DFT results

compound  space group  case  theory  remark  result
ordered Cd$_{0.8}$Hg$_{0.2}$S$_{0.6}$Te$_{0.4}$  Cm, no. 8  (010) surface, 4.3 Å slab  BLYP  doubtful: it includes the strain energy of another functional's geometry  γ$_{surf}$ 0.17 J m-2
Ge$_{7}$S$_{2}$Te$_{5}$  Cm, no. 8  -  r2SCAN meta-GGA  -  lattice parameter a 7.767 Å; b 4.088 Å; cell length c 23.44 Å